the gas-phase reaction Zr(GeH3)(NMe2)3 → Zr(NMe2)3 + GeH3
functional: PBE0-D3(BJ)
remark: not checked against measurements
BDE_298: 276.3 kJ mol⁻¹
entropy of reaction, ΔS_rxn (T = 298 K, P = 1 bar): 164 J/(mol K)

gas-phase reaction MoOF3 → MoF3 + O
functional: r²SCAN-D4//PBE0-D3(BJ)
remark: not checked against measurements
BDE_298: 609.2 kJ mol⁻¹

the gas-phase reaction TiCp(OiPr)3 → TiCp(OiPr)2 + OiPr
functional: ωB97M(2)//PBE0-D3(BJ)
remark: not checked against measurements
BDE_298: 371.6 kJ mol⁻¹

gas-phase reaction Ta(tBu)F4 → TaF4 + tBu
functional: CCSD(T)//PBE0-D3(BJ)
BDE_298: 259.8 kJ mol⁻¹

gas-phase reaction SiH3(iPr) → SiH3 + iPr
functional: r²SCAN-D4//PBE0-D3(BJ)
BDE_298: 302.9 kJ mol⁻¹

gas-phase reaction SiBr(OMe)3 → SiBr(OMe)2 + OMe
functional: r²SCAN-D4//PBE0-D3(BJ)
remark: not checked against measurements
BDE_298: 466.7 kJ mol⁻¹

gas-phase reaction TiCl3(OEt) → TiCl2(OEt) + Cl
functional: r²SCAN-D4//PBE0-D3(BJ)
BDE_298: 418.2 kJ mol⁻¹

the gas-phase reaction ZrF2(OH)2 → ZrF(OH)2 + F
functional: r²SCAN-D4//PBE0-D3(BJ)
remark: not checked against measurements
BDE_298: 646.7 kJ mol⁻¹

gas-phase reaction TiCl → Ti + Cl
functional: PBE0-D3(BJ)
remark: a ground state's spin is unsure
BDE_298: 460.0 kJ mol⁻¹
entropy of reaction, ΔS_rxn (T = 298 K, P = 1 bar): 94 J/(mol K)

gas-phase reaction Zr(NMe2)3(hfac) → Zr(NMe2)3 + hfac, hfac: hexafluoroacetylacetonato
functional: ωB97M(2)//PBE0-D3(BJ)
remark: not checked against measurements
BDE_298: 537.6 kJ mol⁻¹

gas-phase reaction BH2(OSiMe3) → BH2 + OSiMe3
functional: r²SCAN-D4//PBE0-D3(BJ)
remark: not checked against measurements
BDE_298: 606.9 kJ mol⁻¹

gas-phase reaction InH2Et → InHEt + H
functional: ωB97M-V//PBE0-D3(BJ)
remark: not checked against measurements
BDE_298: 300.7 kJ mol⁻¹
G(products) − G(reactants) at 298 K and 1 bar: 267 kJ mol⁻¹
G(products) − G(reactants) at 500 K and 1 bar: 243 kJ mol⁻¹
G(products) − G(reactants) at 700 K and 1 bar: 219 kJ mol⁻¹